Simulation summary

ZrSnO<sub>4</sub> (space group I4<sub>1</sub>/amd), (0 0 1)-oriented surface, 6.9 Å thick by GGA-PBE -> work function 6.68 eV